Computed values

crystal	symmetry	system	method	remark	result
a 3-atom Pd cluster on α-cristobalite SiO2(101) with 4.9 F per nm²	-	lowest form found, unreacted with the surface	rev-vdW-DF2	the same calculation in r2SCAN+rVV10 missed its lab check; an atom lies within the surface	energy released per atom when isolated adatoms aggregate into the cluster (positive if exothermic) 0.88 eV; dissociation energy for loss of one atom as an isolated adatom 1.82 eV
Zn substituting for Sn next to a S vacancy in free-standing monolayer 1T-SnS2	-	-	r2SCAN+rVV10 with spin–orbit coupling	such values missed their lab check	(-/0) charge transition level above the VBM 2.18 eV; (-/0) charge transition level below the CBM -0.23 eV; absolute (0/-1) transition level (vacuum level = 0) -4.93 eV; (2-/-) charge transition level above the VBM 2.59 eV; (2-/-) charge transition level below the CBM -0.64 eV; absolute (-1/-2) transition level (vacuum level = 0) -4.52 eV
cubic Co	Fm-3m	under [100] uniaxial tensile stress	PBEsol	past the first instability in PBEsol	d(Co–Co) (most elongated Co–Co bond, tensile strain ε = 45%) 2.986 Å; d(Co–Co) (most elongated Co–Co bond, tensile strain ε = 47.5%) 3.021 Å
intermediate of the gas-phase ligand exchange Ta((CH3)3CN)(N(CH3)2)3 + SiH2Cl2 → Ta((CH3)3CN)(N(CH3)2)2Cl + SiH2ClN(CH3)2	-	singlet state, after bond formation but before bond cleavage	PW6B95-D3(BJ)//ωB97X-D3(BJ)	not checked against measurements	ΔH(298 K) relative to separated reactants -44.3 kJ/mol
C	Fd-3m	Al on C's site next to O on C's site, charge 0, spin 1/2, about Cs symmetry, nucleus: C with 4 C at 1.53 to 1.54 Å, 3.7 Å from the atom with the most spin, mean of 2 alike	HSE06	-	carbon-13 contact hyperfine coupling 11.4 MHz; b(¹³C) (where A∥ = a + 2b) 1.49 MHz; spin-up minus spin-down electron count in the atom's Voronoi cell 0.011 electrons; atomic s spin population ρs (PAW sphere) 0.002 electrons; PAW-sphere p spin population of the atom 0.006 electrons
a-InGaZnO4 (6.9 OH/nm²)	-	band of the umbrella of CH3 bonded to C (3 modes per cell) at the reacting site before the step O-SiH2(NHtBu)* + H2O → O-SiH2(OH)* + tBuNH2 (earlier: SiH2(NHtBu)2 binds at O-H and loses NHtBu as tBuNH2), 1.2 nm² surface cell	PBEsol	not checked against measurements; one small patch, and a learned potential made the glass; rough, from few k-points	in-plane IR intensity per cell (x + y) 70 km/mol
orthorhombic TiSi2	Cmcm	freestanding 2.93 nm (010) film, 21 atomic layers thick, Si surface and Ti subsurface layers on each side, 1.99 Å apart before relaxation	r2SCAN	this method missed its lab check on elements' work functions	work function 5.22 eV
Sb_4 on clean InP(110)	-	lowest-energy isomer identified, without surface reaction	PBEsol	the same calculation in r2SCAN+rVV10 missed its lab check	energy released per atom when isolated adatoms aggregate into the cluster (positive if exothermic) 0.83 eV; dissociation energy for loss of one atom as an isolated adatom 1.61 eV; cluster binding energy per atom with respect to atoms in vacuum (> 0 if bound) 3.08 eV; splitting energy into 2-atom + 2-atom adsorbed clusters 1.65 eV
substitutionally Ti-doped Zn2SnO4 (P4122) (12.5% of Zn sites, 3.1×10²¹ cm⁻³)	-	periodically repeated neutral dopants, site with 6 O neighbors, r2SCAN lattice constants of the pristine host, no SOC	HSE06 on r2SCAN geometries	not checked against measurements	EF − E_CBM of the pure host at equal electron concentration with a homogeneous compensating background charge 2.056 eV
bixbyite Y2O3	-	zirconium dopant on an yttrium site neighboring a zirconium dopant on an yttrium site (Zr(Y)–Zr(Y)), charge -1, spin 1/2, on the Y site with 6 O at a mean 2.28 Å and the Y site with 6 O at a mean 2.28 Å, about C1 symmetry, nucleus: Zr with 6 O at 2.10 to 2.81 Å, part of the defect, 3.49 Å from the atom with the most spin	r2SCAN on HSE06 geometries	not checked against measurements	⁹¹Zr quadrupole coupling constant CQ -57.5 MHz
w-AlN	-	calcium dopant on an aluminum site neighboring a hafnium dopant on an aluminum site (Ca(Al)–Hf(Al)), charge 0, atom: N with 2 Al at 1.85 Å, 1 Hf at 1.98 Å and 1 Ca at 2.23 Å, 2.0 Å from the defect	HSE06 ΔSCF on r2SCAN geometries	such values missed their lab check	N 1s binding energy shift with respect to the pristine bulk -0.47 eV
tungsten-doped c-SrTiO3 (Pm-3m) (W on 6.25% of Ti sites, 1.0×10²¹ W atoms per cm³)	-	non-SOC calculation, ordered array of neutral impurities, host at its undoped r2SCAN lattice constants	r2SCAN	not checked against measurements	Fermi level relative to the conduction band minimum 0.273 eV
gaseous SiH2MeCl	-	name: chloro(methyl)silane	binary-encounter-Bethe (BEB) theory on G0W0 levels//ωB97X-D3(BJ)	not checked against measurements	electron-impact ionization rate constant (Maxwellian EEDF, Te = 2 eV) 1.6e-16 m³/s; electron-impact ionization rate constant (Maxwellian EEDF, Te = 3 eV) 1.7e-15 m³/s; electron-impact ionization rate constant (Maxwellian EEDF, Te = 5 eV) 1.3e-14 m³/s; electron-impact ionization rate constant (Maxwellian EEDF, Te = 10 eV) 7.3e-14 m³/s
interstitial oxygen in amorphous indium zinc oxide (In:Zn = 1:1)	-	at a site where it rests at charge 0 as a peroxide ion, with O bonded to Zn at 1.99 Å, Zn at 2.16 Å, In at 2.21 Å, and O bonded to Zn at 2.12 Å, Zn at 2.19 Å, In at 2.30 Å, Fermi level at the conduction band minimum, against ½O2	DD-PBE0	a learned potential made the glass; not checked against measurements, and a related check on crystals missed; one site in one model; includes a lasting rearrangement of the glass	E_f (q = -2) -1.01 eV
amorphous indium gallium zinc oxide (In:Ga:Zn = 1:2:1 in atomic ratio) with interstitial oxygen	-	charge state -1, O–Ga bond lengths 1.88, 1.90 and 1.96 Å	r2SCAN	a learned potential made the glass	q_Bader of that O -1.27 e
hydroxylated anatase TiO2(001), with 4.7 terminal OH per nm²	-	reaction O-H* + SiH2Cl2 → O-SiH2Cl* + HCl (first ligand exchange), 1.28 nm² cell	rev-vdW-DF2//r2SCAN+rVV10	r2SCAN+rVV10 missed its lab check on barriers; a more strongly bound state lies off this path; other bonds change too; the saddle covers only part of the step	barrier height referenced to the adsorbed state 0.46 eV
CH2OH(ads) → CHOH(ads) + H(ads) on the Rh(100) surface	-	-	optB88-vdW//rev-vdW-DF2	the same calculation in rev-vdW-DF2 missed its lab check	activation barrier relative to the adsorbed reactant 0.33 eV
reaction Ru(cod)(CO)3* → Ru(CO)3* + cod* on Ru(0001) precovered with 1.3 cod per nm²	-	1.59 nm² cell, cod: 1,5-cyclooctadiene	rev-vdW-DF2	this method missed its lab check on clean surfaces' barriers; an adsorbed state may be short-lived; only an estimate, as no saddle converged	activation barrier relative to the adsorbed reactant 2.88 eV
gaseous YPhCl2	-	name: dichloro(phenyl)yttrium	binary-encounter-Bethe (BEB) theory on G0W0 levels//ωB97X-D3(BJ)	not checked against measurements	electron-impact ionization rate constant (Maxwellian EEDF, Te = 2 eV) 7.9e-16 m³/s; electron-impact ionization rate constant (Maxwellian EEDF, Te = 3 eV) 6.3e-15 m³/s; electron-impact ionization rate constant (Maxwellian EEDF, Te = 5 eV) 3.9e-14 m³/s; electron-impact ionization rate constant (Maxwellian EEDF, Te = 10 eV) 1.9e-13 m³/s
bare (100) facet of TiN	-	band of the umbrella of CH3 bonded to Si (3 modes per cell) at the reacting site after the step SiMe3Cl → SiMe3* + Cl*, 1.2 nm² surface cell	PBEsol	such values missed their lab check in r2SCAN+rVV10; the product may have lower forms	ω_harm (intensity-weighted mean) 1241 cm-1
gaseous Al(OAc)2	-	name: bis(acetato)aluminium	binary-encounter-Bethe (BEB) theory on G0W0 levels//ωB97X-D3(BJ)	not checked against measurements	total electron-impact ionization cross section Q_ion(50 eV) 16.3 Å²; total electron-impact ionization cross section Q_ion(70 eV) 17.8 Å²; total electron-impact ionization cross section Q_ion(100 eV) 17.8 Å²; total electron-impact ionization cross section Q_ion(200 eV) 14.7 Å²; total electron-impact ionization cross section Q_ion(500 eV) 8.96 Å²; total electron-impact ionization cross section Q_ion(1000 eV) 5.51 Å²
inward diffusion of F at the Mo(111) surface	-	1.9 F atoms/nm², from its most stable site on the surface to that up to 2.15 Å deep	RPBE + harmonic transition-state theory on rescaled rev-vdW-DF2 geometries and vibrations	not checked against measurements	base-10 logarithm of the rate constant in s⁻¹ at 200 °C -49.3; base-10 logarithm of the rate constant in s⁻¹ at 300 °C -38.5; base-10 logarithm of the rate constant in s⁻¹ at 400 °C -30.9
bare (111)-oriented nickel surface	-	ordered monolayer of the thiol C12H10S (R-SH → RS* + ½ H2, R = biphenyl-4-yl), surface density 3.21 molecules per nm², 1 in each cell	rev-vdW-DF2	-	number of adsorbate–surface bonds averaged over the molecules 3 per molecule; mean bond length between adsorbate S and surface Ni 2.25 Å
Mo(110)/amorphous Al2O3/Mo(110) with an excess of 6.2 O atoms nm⁻²	-	O atom (bonded to 3 Al at 1.76 to 1.83 Å; 2.5 Å from the defect's centre; 3.3 Å into the amorphous Al2O3 from the electrode's outer plane) at an O vacancy (3.7 Å into the amorphous Al2O3 from the electrode's outer plane) in a stack	r2SCAN ΔSCF	atoms' shifts narrowly missed their lab check; one small model of the interface; the stack has a lower, rebuilt form; the oxide's binding energies are probably too high	O 1s CEBE (zero at EF, scale calibrated to one measured line) 532.11 eV